First-principles data

Task: estimate the r2SCAN+rVV10 with HSE06 band edges result for a Rb₂Se(111)/CuInS₂(103) stack, coincidence cell 2.
Answer: barrier height for holes going from the film to the substrate 0.162 eV and barrier height for electrons going from the substrate to the film 1.60 eV

Q: What does r2SCAN+rVV10 with HSE06 band edges give for a Ba₂ZrS₄(001)/ZnO(10-10) stack?
A: The barrier height for holes going from the film to the substrate is 0.531 eV and the barrier height for electrons going from the substrate to the film is -0.629 eV.

Q: What does r2SCAN+rVV10 with HSE06 band edges give for a BP(111)A/InGaN₂(010) [wurtzite (10-10)] stack, coincidence cell 2?
A: The barrier height for holes going from the film to the substrate is 1.05 eV and the barrier height for electrons going from the substrate to the film is 1.40 eV.

Task: estimate the r2SCAN+rVV10 with HSE06 band edges result for R3m Sb2TeSe2(0001) on I4/mmm Bi2O2Te(112).
Answer: barrier height for holes going from the film to the substrate -0.435 eV and barrier height for electrons going from the substrate to the film -0.132 eV

Task: estimate the r2SCAN+rVV10 with HSE06 band edges result for a Sr₂Sn(100)/SnWO₄(010) stack.
Answer: barrier height for holes going from the film to the substrate 1.45 eV and barrier height for electrons going from the substrate to the film 0.198 eV

Task: estimate the r2SCAN+rVV10 with HSE06 band edges result for an AlInN₂(010) [wurtzite (10-10)]/ZrS₂(0001) stack.
Answer: barrier height for holes going from the film to the substrate 0.287 eV and barrier height for electrons going from the substrate to the film 1.13 eV

Task: estimate the r2SCAN+rVV10 with HSE06 band edges result for a hexagonal BN(0001)/WS₂(0001) stack.
Answer: barrier height for holes going from the film to the substrate -0.761 eV and barrier height for electrons going from the substrate to the film 3.25 eV

Task: estimate the r2SCAN+rVV10 with HSE06 band edges result for F-43m SiGe(110) on Pm-3m LaAlO3(110).
Answer: barrier height for holes going from the film to the substrate 4.80 eV and barrier height for electrons going from the substrate to the film 0.942 eV